First-principles data

According to hybrid DFT (HSE06), BaCa2ScTi2O9 (space group P-3m1) has a computed band gap of 0.00 eV.
According to HSE06+D3, Bi3SbS2Te4 (space group Pm) has a volume of 31.4 Å³/atom.
According to PBEsol+DMFT, Sr6RhSb2 (space group P-62m) has a largest lasting moment of a d shell in the paramagnet of 0.017 μB, a largest instantaneous moment of a d shell of 0.929 μB and a mass enhancement of the quasiparticles of 1.005.
According to HISS, the (110) surface of Hf2Ru (space group P4/mmm) (9.1 Å film) has a work function of 4.18 eV.
According to DFT (PBEsol), Cr substituting for Nb in A15 Nb3Sn (space group Pm-3n) (1 in 24) has a density of states within about 0.4 eV of the Fermi level of 1.133 states/eV per atom and a spin polarisation near the Fermi level of -5.17 %.
At the DFT (PBEsol) level, a (110) slab of MnFe3PtPd (film thickness ~8 Å, plane indexed on the ordered lattice, Ni replacing the outermost Mn atoms) shows a work function of 5.04 eV.
According to DFT (PBEsol), a sheet of In3GaTeSe3 has an energy of mixing from In3GaSe4 and In3GaTe4 as such sheets of 8.763 meV/atom.
According to DFT (r2SCAN), Ti4AlSiC2 (space group P-6m2) has a density of states within about 0.2 eV of the Fermi level of 0.372 states/eV per atom.